GaAlN2 (P4/mmm), +2.4% biaxial strain in the (001) plane
functional: GGA-PBEsol
transverse elastic wave velocity in the polycrystal: 5.427 km/s
elastic Debye temperature θ_D: 853.4 K

dolomite-type Mg₀.₅Cd₀.₅CO₃ (R3̄)
functional: PET-OMAD-S (machine-learned potential)
transverse elastic wave velocity in the polycrystal: 3.401 km/s
elastic Debye temperature θ_D: 520.1 K

ordered RbI₀.₇₅Cl₀.₂₅ (Pm3̄m)
functional: GGA-PBEsol
transverse elastic wave velocity in the polycrystal: 1.297 km/s
elastic Debye temperature θ_D: 120.3 K

ordered Sc₀.₂₅In₀.₇₅N (Pm3̄m)
functional: GGA-PBEsol
transverse elastic wave velocity in the polycrystal: 3.798 km/s
elastic Debye temperature θ_D: 544.5 K

Mg₄Rh₃Au (Im3̄m)
functional: PET-OMAD-S (machine-learned potential)
transverse elastic wave velocity in the polycrystal: 2.524 km/s
elastic Debye temperature θ_D: 339.8 K

Mg₈Pb₃Si (Pm3̄m)
functional: GGA-PBEsol
transverse elastic wave velocity in the polycrystal: 2.363 km/s
elastic Debye temperature θ_D: 267.0 K

SnSi3O8 (Immm)
functional: GGA-PBEsol
transverse elastic wave velocity in the polycrystal: 5.404 km/s
elastic Debye temperature θ_D: 861.1 K

ZrTiN2 (P4/mmm)
functional: PET-OMAD-S (machine-learned potential)
transverse elastic wave velocity in the polycrystal: 4.724 km/s
elastic Debye temperature θ_D: 710.6 K

BeZnSeTe (R3m), -3% biaxial strain in the (0001) plane
functional: GGA-PBEsol
transverse elastic wave velocity in the polycrystal: 2.545 km/s
elastic Debye temperature θ_D: 305.7 K

ordered ZnS₀.₅Te₀.₅ (P3m1), +3% biaxial strain in the (0001) plane
functional: GGA-PBEsol
transverse elastic wave velocity in the polycrystal: 2.251 km/s
elastic Debye temperature θ_D: 257.4 K

ordered Mg₂Sn₀.₇₅Si₀.₂₅ (Pm3̄m)
functional: GGA-PBEsol
transverse elastic wave velocity in the polycrystal: 2.983 km/s
elastic Debye temperature θ_D: 339.6 K

Sc₂GaN₃ (I4/mmm), -4.5% uniaxial strain along [001]
functional: GGA-PBEsol
transverse elastic wave velocity in the polycrystal: 5.258 km/s
elastic Debye temperature θ_D: 792.0 K